Calculated properties

crystal & symmetry & system & method & remark & result \\
\hline
MgCdHgTe$_{3}$ & Cm, No. 8 & $\mathrm{Al_{Hg}}$, substituted fraction x = 1/6 & HSE06 & - & calculated widest band gap in the vicinity of the Fermi level 1.434 eV; calculated E$_{gap}$ (HOMO-LUMO) 0.000 eV \\
ordered SnS$_{0.5}$SeTe$_{0.5}$ & Imm2, No. 44 & (110) slab, 5.4 Å thick film & r2SCAN & - & conduction band minimum below the vacuum level 4.61 eV \\
RuIrCo$_{3}$ & - & slab cut parallel to the (010) plane, ca. 7 Å thick, in the ordered crystal's own setting & LDA & - & D(E) averaged from about 0.2 eV below to about 0.2 eV above E$_{F}$ 1.663 states/eV per atom; spin polarization near the Fermi level -11.19 %; maximum atom-resolved spin moment 1.266 μ_B \\
LiMnSb & P4/nmm, No. 129 & - & r2SCAN+rVV10 & - & maximum atom-resolved spin moment 4.323 μ_B \\
Au5Ag4Zn4 & P-1 & neutral Au vacancy (next to 8 Au and 4 Zn), 26-atom cell, from the pure elements & SOGGA11 & doubtful: it includes the strain energy of another functional's geometry & E$_{f}$ 0.31 eV \\
Hf2Se3Te & Cm & - & HSE06+D3(BJ) & - & calculated widest band gap in the vicinity of the Fermi level 0.488 eV; calculated E$_{gap}$ (HOMO-LUMO) 0.488 eV \\
ordered AlSb$_{0.5}$P$_{0.5}$ & P$\bar{4}$m2, No. 115 & - & B3LYP+SOC & - & G$_{VRH}$ 41.88 GPa; Young's modulus (Voigt–Reuss–Hill average) 103.1 GPa; ν$_{VRH}$ 0.231; longitudinal wave speed c$_{L}$ in a polycrystal 5.945 km/s; aggregate shear-wave velocity V$_{S}$ 3.516 km/s; θ$_{D}$ from the mean sound velocity 394.8 K \\
ZrCo$_{2}$BSi & I4mm, No. 107 & $\mathrm{C_{B}}$, substituted fraction x = 1/5 & HSE06 & - & substitution energy 1.51 eV \\
ordered Cd$_{0.5}$Hg$_{0.5}$S & Pmc2$_{1}$, No. 26 & (010) slab, 21.5 Å thick film & HSE06 & - & calculated band gap 1.49 eV \\
MoCo$_{3}$Al$_{2}$ & P4/mmm, No. 123 & (101) slab, 10.5 Å thick film & HSE06 & - & WF 4.02 eV \\
Zn$_{3}$SbI$_{3}$ & Pm, No. 6 & $\mathrm{Bi_{Sb}}$, substituted fraction x = 1/4 & HSE06 & - & calculated widest band gap in the vicinity of the Fermi level 1.628 eV; calculated E$_{gap}$ (HOMO-LUMO) 1.628 eV \\
CaV2O6 & C2/m & C substituting for O (site 3 of 3), 1 in 18 & SCAN & - & net spin magnetisation per cell 2 μ_B \\
CrWCN & P3m1, No. 156 & (11$\bar{2}$0) slab, 8.4 Å thick film & r2SCAN & - & D(E) averaged from about 0.2 eV below to about 0.2 eV above E$_{F}$ 0.363 states/eV per atom \\
BeHgS$_{2}$ & I$\bar{4}$2d, No. 122 & (110) slab, 7.7 Å thick film & HSE06 & - & calculated band gap 3.12 eV \\
BaIrIn$_{2}$ & R3m, No. 160 & $\mathrm{Zn_{In}}$ (site 2 of 2), substituted fraction x = 1/16 & HSE06 & - & substitution energy 0.31 eV \\
stannite-type Cu$_{2}$CdSnSe$_{4}$ & - & $\mathrm{P_{Se}}$, substituted fraction x = 1/16 & PET-MAD-S 1.6+D3(BJ) (machine-learned potential) & - & substitution energy 0.94 eV \\
Sn$_{3}$PbF$_{12}$ & P4/mmm, No. 123 & - & r2SCAN & doubtful: the cell's symmetry or starting geometry may have kept it from a lower structure & directional harmonic mean hole mass ⟨1/m$_{h}$*⟩⁻¹ 0.546 m₀ \\
Pb2SnS3 & Immm & (001) surface, 18.6 Å film & TPSS & - & WF 3.78 eV \\
CuMoO$_{4}$ & Cmcm, No. 63 & neutral $\mathrm{O_{i}}$, 36 atoms/cell & AK13 & - & net spin magnetisation per cell 6 μ_B; maximum atom-resolved spin moment 0.679 μ_B \\
AgHg2BSe4 & I-4 & (100) surface, 11.5 Å film & HSE12 & - & IP 6.15 eV \\
ordered Mg$_{0.5}$Zn$_{0.5}$Pd & P4/mmm, No. 123 & (110) slab, 6.2 Å thick film & vdW-DF3-opt1 & doubtful & D(E) averaged from about 0.2 eV below to about 0.2 eV above E$_{F}$ 0.387 states/eV per atom \\
Co$_{2}$Ni$_{3}$Cu & P$\bar{3}$m1, No. 164 & (0001) slab, 6.1 Å thick film & r2SCAN & - & mean nearest-neighbor separation 2.447 Å; extent of the slab's atomic coordinates along the surface normal 4.179 Å; shortest interatomic contact 2.442 Å \\
Sc2CoSiGe & C2/m & (010) surface, 5.9 Å film & LDA & - & WF 4.10 eV \\
Nb6Si5 & C2/c & neutral Si vacancy (next to 8 Nb and 2 Si), 44-atom cell, Si-rich & r2SCAN+rVV10 & - & E$_{f}$ 2.90 eV \\
MoI$_{3}$ & Pmmn, No. 59 & - & DD-r2SCANH & - & calculated widest band gap in the vicinity of the Fermi level 2.720 eV; calculated E$_{gap}$ (HOMO-LUMO) 2.720 eV; maximum atom-resolved spin moment 2.325 μ_B \\
SrMg$_{2}$InSn & I4mm, No. 107 & (100) slab, 11.7 Å thick film & r2SCAN & - & D(E) averaged from about 0.2 eV below to about 0.2 eV above E$_{F}$ 0.274 states/eV per atom \\
Ta$_{3}$MoC$_{4}$ & Pm$\bar{3}$m, No. 221 & - & LDA & - & D(E) averaged from about 0.4 eV below to about 0.4 eV above E$_{F}$ 0.397 states/eV per atom \\
MgSc$_{4}$AgZn$_{2}$ & R$\bar{3}$m, No. 166 & (11$\bar{2}$0) slab, 9.6 Å thick film & PBEsol & - & WF 3.86 eV \\
Sc$_{2}$ZnAl$_{3}$ & Pmm2, No. 25 & neutral $\mathrm{V_{Zn}}$, 36 atoms/cell & LDA & - & D(E) averaged from about 0.4 eV below to about 0.4 eV above E$_{F}$ 0.564 states/eV per atom \\
ordered HfZrMo$_{0.75}$W$_{0.25}$Ir & P$\bar{4}$3m, No. 215 & - & r2SCAN & - & mass density 13.61 g/cc; mean nearest-neighbor separation 2.840 Å; unit-cell edge length a 6.566 Å; Mo–neighbour distance averaged over the 8 closest atoms 2.842 Å; W–neighbour distance averaged over the 8 closest atoms 2.848 Å \\
CaCuSb & P6$_{3}$/mmc, No. 194 & (11$\bar{2}$0) slab, 8.8 Å thick film & r2SCAN & - & calculated band gap 1.01 eV \\
HfGeN$_{2}$O & Cm, No. 8 & $\mathrm{S_{N}}$ (next to 2 Ge and 1 Hf), substituted fraction x = 1/14 & HSE06 & - & substitution energy 0.94 eV \\